First-principles data

substrate-free GeO2 film (tetragonal rutile, P42/mnm) with (100) orientation and 6 layers of cations, 2×2 in-plane cell, uptake of 5 H2O per face per 51 Å² by one-shot HSE06 on r²SCAN+rVV10 orbitals and geometries (remark: not checked against measurements; some molecules are loosely bound and turn easily; sensitive to the arrangement of H) -> IP − IP_bare (each from the bulk valence band edge and averaged over both faces) -2.10 eV
a free-standing (101) film of 8 cation layers cut from polar orthorhombic (Pca21) Hf0.5Zr0.5O2, polar axis c, Hf and Zr in alternate planes, with 2 × (OH⁻ added on the positive face and H⁺ added on the negative face) per 37 Å² cell by r²SCAN+rVV10 (remark: not checked against measurements; the bare film is only metastable; it may have no barrier to the lower form; sensitive to the arrangement of H; only metastable) -> IP − IP_bare (each from the bulk valence band edge and averaged over both faces) -1.08 eV